In$_{2}$AlGaB$_{2}$P$_{6}$ (P1, triclinic) by RPA@r²SCAN => InGaBP$_{3}$–InAlBP$_{3}$ mixing energy (Cm endmembers as reference) 5.104 meV per atom